| crystal | symmetry | system | method | remark | result |
|---|---|---|---|---|---|
| TaW3Mo4 | Pmmm | Re substitutional on Mo (Re_{Mo}) (next to 8 W), 1 out of 16 | GGA-PBEsol | - | substitutional energy 0.01 eV |
| TiW3(0001) surface | R-3m | 4.6-Å-thick slab | r2SCAN+rVV10+SOC | - | workfunction 3.78 eV |
| Co2Ni(001) surface | I41/amd | 10.3-Å-thick slab | PBEsol+SOC | - | net magnetic moment μ 1.37 μB per atom |
| BaY2O4 | Cmcm | La substitutional on Ba (La_{Ba}), 1 out of 4 | r2SCAN+SOC | - | substitutional energy -0.12 eV |
| CuSbSe | Pmn21 | - | GGA-PBEsol | - | mean atomic volume 20.7 Å^3/atom |
| Ti7VSi8 | Pmmm | - | HSE06 | - | density of electronic states g(E) within roughly 0.4 eV on either side of the Fermi level 0.448 states/eV per atom |
| VMo3B4 | Pm | - | optB88-vdW | - | density of electronic states g(E) within roughly 0.4 eV on either side of the Fermi level 0.519 states/eV per atom |
| Sb2S3 | P21/m | - | rVV10 | doubtful | electron effective mass m* 0.47 m_0 |